Simulation summary

According to r²SCAN+rVV10//rev-vdW-DF2, H₂* splitting into 2 H* on Rh(211) precovered with 2.2 hfac per nm² (1.78 nm² cell, hfac: hexafluoroacetylacetonate) (remark: the same calculation in rev-vdW-DF2 missed its lab check on clean surfaces' barriers; the layer rearranges into a lower form than its reference; the search may have missed a lower arrangement of the layer; the slab's lower magnetic state isn't used) has a reverse activation barrier from the separately adsorbed products of 0.61 eV.